Computed values

| Crystal | Symmetry | Case | Method | Remark | Result |
|---|---|---|---|---|---|
| C13H6S12 | P-1 | pressure: 0.5 GPa | r2SCAN+D3(BJ) | - | directionally averaged hole effective mass (harmonic mean) 1.128 m₀ |
| AlNbO4 (aluminum niobate) | P21212 | +0.5% biaxial strain parallel to (100) | PBEsol | without LO-TO splitting | maximum zone-center phonon frequency (no LO-TO splitting) 816 cm-1 |
| Al4NSb3 | Cm | - | BLYP | - | mean atomic volume 27.3 Å³/atom |
| C6H2Br2N2O | P212121 | - | rev-vdW-DF2 | doubtful | directionally averaged hole effective mass (harmonic mean) 6.030 m₀ |